First-principles data

r²SCAN predicts that GaAs (F-43m) with a substitutional tin concentration of 1.4×10²¹ cm⁻³ (6.25% of the arsenic sublattice) (periodic array of neutral dopants, at the undoped r2SCAN lattice, no spin-orbit coupling) (remark: not checked against measurements) has an energy separation of the L valley from the lowest conduction band minimum in the undoped crystal of 0.411 eV and a Δ(EL − Ec) of the L conduction valley on doping of -0.044 eV.
HISS gives a pair made of Ga at the In position and an In-site vacancy in bixbyite In2O3 [Ia-3] (on the In site with 6 O neighbours at a mean 2.19 Å and the In site with 6 O neighbours at a mean 2.19 Å, net spin 1 μB at charge 0 and 0 μB at charge -1) a ΔQ (0/-1) of 3.36 amu^½ Å and a max. atomic displacement, 0/-1 of 0.14 Å.
r²SCAN on r²SCAN+rVV10 geometries predicts that a Si atom (in SiH3; bonded to 3 H, and to N of the surface) of the adsorbed product of the step N-H* + SiH3(NiPr2) → N-SiH3* + HNiPr2 on TiN(111) with a complete NH monolayer at the would-be N positions (coverage 1.08 per nm²) (remark: an idealized termination; the product may have lower forms) has a ground-state QTAIM charge of Si of 2.73 e.
r²SCAN-D4//ωB97X-D3(BJ) predicts that the gas-phase reaction Hf(N(CH3)2)3Cp + cyclo[CH2SiH2CH2SiH2] → Hf(CH2SiH2CH2SiH2(cyclo[CHCHCHCHCH]))(N(CH3)2)3 (second reactant: a molecular model of a carbosilane ring of two Si; surface modeled: a low-k organosilicate) (remark: not checked against measurements) has an enthalpy of reaction at 298 K of 41.1 kJ/mol.
r²SCAN+rVV10//rev-vdW-DF2 gives TiF4 adsorbed on aluminum-terminated Al3Ti(110) after deposition of 17.1 at./nm² of aluminum (1.4 nm² cell) (remark: the same calculation in rev-vdW-DF2 missed its lab check on clean surfaces) a chemisorption or physisorption energy (negative if bound) of -0.76 eV.
r²SCAN predicts that an In atom (neighbours O at 2.09, 2.10, 2.11, 2.14, 2.19 and 2.63 Å; nearest metal In at 3.22 Å; 3.15 Å from the defect) at interstitial H (charge +1; as a hydroxyl; nearest metals Ga at 2.5 Å, In at 2.5 Å, In at 2.6 Å, In at 2.6 Å and In at 3.1 Å) in amorphous In-Ga oxide (In:Ga = 3:1) (remark: not checked against measurements; a learned potential made the glass; without the cell's charged background, about 0.2 eV higher per unit of positive charge; with the core hole its sign may differ) has an initial-state contribution to the In 1s binding energy shift from the average over In atoms in the defect-free film of -0.06 eV and a defect-induced initial-state shift in the In 1s binding energy of the same atom of 0.29 eV.
rev-vdW-DF2 predicts that the surface reaction SiH2I2(ads) → SiHI2(ads) + H(ads) on Ni/Si-terminated NiSi(111) initially covered with 6.9 Cl adatoms per nm² (1.16 nm² cell) (remark: this method missed its lab check on clean surfaces' barriers; it may split as it lands) has an activation barrier relative to the adsorbed reactant of 0.80 eV.
r²SCAN predicts that an O atom (bonded to 3 In and 1 Zn; 2.89 Å from the defect) at interstitial H (charge -1; as H on metal; nearest metals Zn at 1.6 Å, Zn at 1.6 Å, In at 2.9 Å, In at 2.9 Å and In at 3.2 Å) in amorphous In-Zn-O with In:Zn = 1:1 (remark: such values missed their lab check; a learned potential made the glass; usually not the lowest form at this charge; includes a lasting rearrangement of the glass) has a C_Q(¹⁷O) of 1.70 MHz and a quadrupolar asymmetry of 0.88.
r²SCAN predicts that Al on Si's site next to Zr on Si's site in α-quartz SiO2 [P3221] (net spin 2 μB at charge +1 and 1 μB at charge 0, in a metastable form at charge 0) (remark: it has rearranged away from the named sites; the same atoms are lower as another defect; one vibration describes it poorly; one charge would lose its carrier to a band; from an extrapolated curve; such barriers missed their lab check, and real ones can be far lower) has an Eb,p (classical, CC diagram, q = 0 before capture) of 2.06 eV.
r²SCAN predicts that a Ga atom (bonded to 4 O; 3.15 Å from the defect) at interstitial H (charge +1; as a hydroxyl; nearest metals Ga at 2.3 Å, Ga at 2.6 Å, In at 2.7 Å, Ga at 2.8 Å and In at 3.0 Å) in amorphous In-Ga-Zn oxide (In:Ga:Zn = 1:2:1) (remark: not checked against measurements; a learned potential made the glass; without the cell's charged background, about 0.2 eV higher per unit of positive charge; with the core hole its sign may differ) has an initial-state contribution to the Ga 1s binding energy shift from the average over Ga atoms in the defect-free film of -0.11 eV and a defect-induced initial-state shift in the Ga 1s binding energy of the same atom of 0.19 eV.
r²SCAN + one-dimensional multiphonon theory with HSE06 coupling gives antisite N on the B sublattice in c-BN (net spin 1 μB at charge -1 and 0 μB at charge -2, in a metastable form at charge -2) (remark: depends on where the coupling is taken; such values missed their lab check badly, and real capture can be far faster) a σn(T = 300 K) for direct multiphonon capture of an electron at a defect of charge -1 of 4.2e-20 cm².
PBEsol on rescaled r²SCAN geometries gives cleavage through a sheet of Pd on Mo sites in the (001) plane of MoSi2 [I4/mmm] (C11b structure, 2.44 Pd per nm² or 1 per 4 primitive cells of the plane, neutral cell, cut between atomic planes 1.33 Å apart, with Si outermost on both sides) (remark: not checked against measurements; may depend on the slab's thickness) a segregation energy per Pd atom from the bulk to the relaxed fracture surface (negative for an embrittler) of -1.89 eV, a relaxed (W_sep − W_sep,pure)/W_sep,pure of -14.1 % and an energy per unit cross-sectional area to cleave into two relaxed surfaces of 4.53 J/m2.
HSE06 on r²SCAN geometries gives an In atom (neighbours O at 2.18, 2.19, 2.30, 2.37 and 2.45 Å; H at 1.72 Å; nearest metal Ga at 3.10 Å; 1.72 Å from the defect) at an O vacancy with one H 3.2 Å away (charge -1; as H on metal; the missing O was bonded to 2 In, 1 Ga and 1 Zn; the metals nearest to the vacant site are Ga at 1.5 Å, In at 1.9 Å, In at 2.1 Å, Ga at 3.7 Å and In at 3.8 Å) in amorphous multicomponent oxide with In, Ga and Zn cations in a mole ratio of 4:1:1 (remark: such values missed their lab check, which had only other elements; a learned potential made the glass; it may ionize in a larger cell; metals trap two of the electrons, and in HSE06 such forms are almost never as stable as charge +1; includes a lasting rearrangement of the glass) a ¹¹⁵In NMR quadrupolar coupling parameter C_Q of -427 MHz and a quadrupolar asymmetry of 0.41.
RPBE predicts that diffusive transport of titanium along the Σ3[1-10](112) symmetric tilt GB in rhodium (fcc) (remark: the same calculation in r2SCAN missed its lab check) has an energy of substitutional Ti relative to the lowest-energy Ti configuration there of 0.00 eV, a ΔE(Ti_Rh–V_Rh) vs. the lowest-energy Ti configuration there of 1.34 eV and an E(Ti interstitial or interstitialcy) − E(most stable Ti state there) of 2.20 eV.
r²SCAN+rVV10 gives wurtzite-structure AlN with 6.25% cation-site occupancy by silicon and 2.08% charge-compensating metal-site vacancies ((0001) film at -3% biaxial strain, one quasi-random Al44Si3N48 cell, uniform polarization reversal through the layered hexagonal structure) a mean anion displacement relative to the cations of 1.279 Å and an effective charge per anion over the polarisation reversal path of -2.91 e.
optB88-vdW on rev-vdW-DF2 geometries predicts that an ordered monolayer of the carboxylic acid C19H38O2 (R-COOH → RCOO* + ½ H2, R = octadecyl) on bare (110) surface of RuAl (3.19 molecules per nm², 2 per cell) (remark: not checked against measurements; r2SCAN+rVV10's magnetism here may be an artefact) has an energy change per molecule on reaction of the gas with the uncoated surface (negative if energy is released) of -3.42 eV.